Calculated properties

AgAu6Bi (No. 123) was studied in r²SCAN, where its formation energy equals 0.04 eV per atom. Sr3In2P4 (No. 15) was studied in r2SCAN+rVV10, where its formation energy equals -1.01 eV per atom. Within r²SCAN, La2TaIr4Ge3 (No. 115) is found to have a formation energy of -0.84 eV per atom. CaPdZnSn2 (No. 119) was studied in r²SCAN, where its formation energy equals -0.49 eV per atom. Within r2SCAN+rVV10, C14H12CuN8S2 (No. 15) is found to have a formation energy of 0.05 eV per atom. Within r2SCAN+rVV10, CsAgOsBr6 (No. 149) is found to have a formation energy of -0.63 eV per atom. KGdCdTe3 (No. 63) was studied in r2SCAN+rVV10, where its formation energy equals -1.25 eV per atom. Within r2SCAN+rVV10, K3Ce2TmS6 (No. 12) is found to have a formation energy of -2.16 eV per atom.